## ScMgRhCu (space group F4̄3m, no. 216)
r2SCAN meta-GGA results
elastic constant C11: 137 GPa
elastic constant C12: 97.2 GPa
elastic constant C44: 48.4 GPa